Simulation summary

| formula | space group | case | method | result |
|---|---|---|---|---|
| ordered GaP0.2As0.8 | Imm2 | +3% biaxial strain in the (001) plane, other dimensions held | r2SCAN | energy relative to the unstrained cell 19.78 meV/atom; mean in-plane stress, positive in tension 4.552 GPa |
| CaAg2 | Imma | +1% biaxial strain in the (001) plane | CHGNet 0.3.0 (machine-learned potential) | energy relative to the unstrained cell 0.409 meV/atom; mean in-plane stress, positive in tension 0.257 GPa |
| CdAs2 | I4122 | -1% biaxial strain in the (110) plane | LDA | energy relative to the unstrained cell 1.778 meV/atom; mean in-plane stress, positive in tension -1.202 GPa |
| Sr2PtNiO6 | R-3 | -0.5% biaxial strain in the (11-20) plane | r2SCAN | energy relative to the unstrained cell 0.485 meV/atom; mean in-plane stress, positive in tension -1.171 GPa |
| Fe2Co3Ga | P-3m1 | +3% biaxial strain in the (0001) plane | MACE-MPA-0 (machine-learned potential) | energy relative to the unstrained cell 28.07 meV/atom; mean in-plane stress, positive in tension 12.07 GPa |
| Co3Ir2Si5 | C2/m | -1.6% uniaxial strain along [100] | PET-MAD-S 1.6 (machine-learned potential) | energy relative to the unstrained cell 2.007 meV/atom; uniaxial stress, positive in tension -3.242 GPa |
| Ca4Mg2As2BiSb | Cm | +1% uniaxial strain along [001], other dimensions held | SevenNet-0 (machine-learned potential) | energy relative to the unstrained cell 0.450 meV/atom; uniaxial stress, positive in tension 0.507 GPa |
| Cu4LiAl | C2/m | -1% uniaxial strain along [001] | PET-OMat-S (machine-learned potential) | energy relative to the unstrained cell 0.353 meV/atom; uniaxial stress, positive in tension -0.945 GPa |